We ran DFT (LDA) on ZnGePAs (R3m) (-1% biaxial strain in the (0001) plane) and found that its computed band gap is 0.00 eV. When GeHf2O6 (C222) (at 2 GPa) is calculated with HSE06@PBE, the computed band gap is 6.15 eV.